1. YHoCe2N4 (No. 10): r2SCAN meta-GGA net magnetic moment excluding Ho 4f moments 0.00 μB per formula unit